First-principles data

Within r2SCAN+SOC, the As$_\text{Sn}$ defect (8-fold site) in Sn$_3$AgRh$_4$La$_2$ in C222, orthorhombic (1/9 substitution) is found to have a density of states within about 0.4 eV of the Fermi level of 0.583 states/eV per atom. AuAgLa$_3$ in Cmcm, orthorhombic was studied in DFT (r2SCAN), where its density of states within about 0.4 eV of the Fermi level equals 1.042 states/eV per atom, its shear modulus (Hill average) equals 18.00 GPa, its Young's modulus (Hill average) equals 46.72 GPa, its energy of mixing from La3Au2 and La3Ag2 in the I4/mmm structure equals -1.081 meV/atom, its Poisson's ratio (Hill average) equals 0.298 and its longitudinal speed of sound in a polycrystal equals 2.758 km/s. Within DFT (r2SCAN), the Cu$_\text{Pt}^{×}$ defect (site 3 of 4) in Cu$_2$Pt$_9$W in P4/mmm, tetragonal (calculated in a cell of 48 atoms) is found to have a density of states within about 0.4 eV of the Fermi level of 0.846 states/eV per atom. The V$_\text{S}^{×}$ defect in Zr$_2$CS MAX phase (calculated in a cell of 32 atoms) was studied in DFT-PBEsol (remark: doubtful: the average over energy may be far from the value at the Fermi level itself, and can even change the other way), where its density of states within about 0.4 eV of the Fermi level equals 0.271 states/eV per atom. Within hybrid DFT (HSE06), the V$_\text{Mo}^{×}$ defect in MoW$_4$Ta$_3$ in R3, rhombohedral (calculated in a cell of 32 atoms) is found to have a density of states within about 0.4 eV of the Fermi level of 0.567 states/eV per atom. AgAu$_5$Si in P4/mmm, tetragonal was studied in DFT-PBEsol, where its density of states within about 0.4 eV of the Fermi level equals 0.300 states/eV per atom. GaTi$_3$N$_2$ in P6$_3$/mmc, hexagonal was studied in DFT-PBEsol, where its density of states within about 0.4 eV of the Fermi level equals 0.476 states/eV per atom. Within DFT-PBEsol, UWB4 in Cmmm is found to have a density of states within about 0.4 eV of the Fermi level of 0.811 states/eV per atom, a spin polarisation near the Fermi level of 7.38 % and a largest spin moment on one atom of 0.301 μB. Within vdW-DF-cx, the Sb$_\text{Sc}$ defect in ZrScN$_2$ in P4/mmm, tetragonal (1/8 substitution) is found to have a density of states within about 0.4 eV of the Fermi level of 0.230 states/eV per atom. Zn$_8$Ag$_2$Ir in Immm, orthorhombic was studied in DFT (r2SCAN), where its density of states within about 0.4 eV of the Fermi level equals 0.242 states/eV per atom. The Sr$_\text{Ba}$ defect in Sn$_2$BaGe$_2$ in I4/mmm, tetragonal (1/5 substitution) was studied in HSE03, where its density of states within about 0.4 eV of the Fermi level equals 0.344 states/eV per atom. Within DFT-PBEsol, Ru5Rh2Al7 in P2/m is found to have a density of states within about 0.4 eV of the Fermi level of 0.606 states/eV per atom. Within r2SCAN-L, the Sn$_\text{Ga}$ defect in Al$_3$GaZn$_4$Y$_2$ in P$\bar{4}$m2, tetragonal (1/4 substitution) is found to have a density of states within about 0.4 eV of the Fermi level of 0.234 states/eV per atom. Within hybrid DFT (HSE06), W$_3$Ta$_5$ in P4/mmm, tetragonal is found to have a density of states within about 0.4 eV of the Fermi level of 0.760 states/eV per atom. The Li$_\text{i}^{×}$ defect in Ge$_5$Si$_2$C in Cm, monoclinic (calculated in a cell of 32 atoms) was studied in DFT (r2SCAN), where its density of states within about 0.4 eV of the Fermi level equals 0.099 states/eV per atom. Within hybrid DFT (HSE06), Ru$_3$Co$_2$Ir$_4$ in Immm, orthorhombic is found to have a density of states within about 0.4 eV of the Fermi level of 0.638 states/eV per atom. NbW3Mo8 in Cmmm was studied in hybrid DFT (HSE06), where its density of states within about 0.4 eV of the Fermi level equals 0.418 states/eV per atom, its shear modulus (Hill average) equals 139.7 GPa, its Young's modulus (Hill average) equals 361.0 GPa and its Poisson's ratio (Hill average) equals 0.292. Sc4CoPd2Zn in R-3m was studied in r2SCAN+rVV10, where its density of states within about 0.4 eV of the Fermi level equals 0.597 states/eV per atom. Within r2SCAN+SOC, the Sb$_\text{Ge}$ defect in Ni$_5$Ge$_3$ in P6$_3$/mcm, hexagonal (1/12 substitution) is found to have a density of states within about 0.4 eV of the Fermi level of 0.403 states/eV per atom. The V$_\text{In}^{×}$ defect (next to 4 In and 8 Ti) in In$_3$Ti$_5$ in Cmmm, orthorhombic (calculated in a cell of 32 atoms) was studied in hybrid DFT (HSE06), where its density of states within about 0.4 eV of the Fermi level equals 0.766 states/eV per atom. Pt$_2$WMg in P4/mmm, tetragonal was studied in DFT-PBEsol, where its density of states within about 0.4 eV of the Fermi level equals 0.491 states/eV per atom. Within r2SCAN+rVV10, the I$_\text{Te}$ defect (next to 3 Sn) in SnHfSe$_2$Te$_2$ in P3m1, trigonal (1/8 substitution) is found to have a density of states within about 0.4 eV of the Fermi level of 0.214 states/eV per atom. CeY2Cd9 in Immm was studied in DFT (r2SCAN), where its density of states within about 0.4 eV of the Fermi level equals 0.428 states/eV per atom, its spin polarisation near the Fermi level equals 26.07 % and its largest spin moment on one atom equals 1.011 μB. The Ir$_\text{W}$ defect (12-fold site) in β-W (1/32 substitution) was studied in r2SCAN+SOC, where its density of states within about 0.4 eV of the Fermi level equals 0.449 states/eV per atom.